Calculated properties

CsMnTe₂ (P1̄), point defect Cd_Mn, 1 in 8 | PBE0 | computed largest E_g near the Fermi energy: 0.611 eV | computed electronic gap between occupied and empty levels: 0.000 eV | net spin magnetic moment per cell: 3 μB | maximum local spin moment: 4.229 μB
MnSb₂S₄ (P1̄), point defect N_S (site 2 of 4), 1 in 16 | TM (remark: not the ground state; doubtful: the cells may differ in a second way, such as a distortion that only some of them made, so their differences needn't come from the stated change) | computed largest E_g near the Fermi energy: 0.217 eV | computed electronic gap between occupied and empty levels: 0.000 eV; vs expt.: undoped MnSb2S4 (phase not stated): band gap 1.0 eV (600 to 750 K, thermal gap, electrical conductivity)
Mg2Pb2SnS5 (R3m), neutral S vacancy (site 5 of 5), 30-atom cell | HISS | computed largest E_g near the Fermi energy: 0.887 eV | computed electronic gap between occupied and empty levels: 0.887 eV
SnBi₄S₇ (P3̄m1), point defect P_S (site 2 of 4), 1 in 21 | HSE06 (remark: doubtful) | computed largest E_g near the Fermi energy: 0.361 eV
Ga₃Al₄P₆As (R3m) | WC | computed largest E_g near the Fermi energy: 1.052 eV | computed electronic gap between occupied and empty levels: 1.052 eV
Mo₄S₅Se₂Te, point defect Cl_Se (site 2 of 2) in a sheet, 1 in 8 | HSEsol | computed largest E_g near the Fermi energy: 1.120 eV | computed electronic gap between occupied and empty levels: 1.120 eV | net spin magnetic moment per cell: 1 μB | maximum local spin moment: 0.678 μB
ReO2F3 (P21/c), N substituting for O (site 2 of 2), 1 in 16 | HSE06 (remark: doubtful) | computed largest E_g near the Fermi energy: 2.960 eV
beryllium diphosphide (P2₁/c) | HSE06 | computed largest E_g near the Fermi energy: 1.746 eV | computed electronic gap between occupied and empty levels: 1.746 eV
bismuth oxyselenide (I4/mmm) | HSE06 | computed largest E_g near the Fermi energy: 1.133 eV | computed electronic gap between occupied and empty levels: 1.133 eV
Y2Si2O7 (P21/m), Sc substituting for Y, 1 in 8 | SOGGA11-X | computed largest E_g near the Fermi energy: 9.124 eV | computed electronic gap between occupied and empty levels: 9.124 eV
Ca3InN3 (Cmcm), neutral N interstitial, 28-atom cell | B1WC | computed largest E_g near the Fermi energy: 0.716 eV | computed electronic gap between occupied and empty levels: 0.716 eV | net spin magnetic moment per cell: 1 μB
delafossite copper aluminum oxide (R3̄m), point defect Ti_Al, 1 in 16 | r²SCAN+rVV10 (remark: doubtful: the run may have ended in a false, metastable or unconverged electronic or spin state) | computed largest E_g near the Fermi energy: 1.763 eV | computed electronic gap between occupied and empty levels: 0.000 eV
Cd₂HgSeTe₂ (Cmc2₁), point defect Ga_Cd, 8.33% Ga | SCAN | computed largest E_g near the Fermi energy: 0.222 eV | computed electronic gap between occupied and empty levels: 0.000 eV
In₂AlN₃ (P6₃mc) | GW (G₀W₀@r²SCAN) | computed largest E_g near the Fermi energy: 1.220 eV | computed electronic gap between occupied and empty levels: 1.220 eV
MgHg3SeTe3 (R3m) | HISS | computed largest E_g near the Fermi energy: 0.416 eV | computed electronic gap between occupied and empty levels: 0.416 eV
Ga8TeSe3S4 (P1), P substituting for Se (site 2 of 3), 1 in 6 | LDA | computed largest E_g near the Fermi energy: 0.726 eV | computed electronic gap between occupied and empty levels: 0.000 eV